Computed values

compound; space group; system; functional; remark; energy of substitution [eV]
famatinite Cu₃SbS₄; -; Sb-site Pd (PdSb), 1 in 4; PET-MAD-S 1.6 (machine-learned potential); -; 0.63
MgZr₂N₃; Pnma; Mg-site Zn (ZnMg), 1 in 8; hybrid DFT (HSE06); -; 2.26
Cd₂HgZn₃Se₆; Cm; Se-site Bi (BiSe) (next to 1 Cd, 2 Hg and 1 Zn), 1 in 18; DFT (PBEsol); -; 2.10
Sc₄SiS₃; I4/mmm; S-site Se (SeS) (site 1 of 2), 1 in 12; DFT (LDA); doubtful: it includes the strain energy of another functional's geometry; 0.89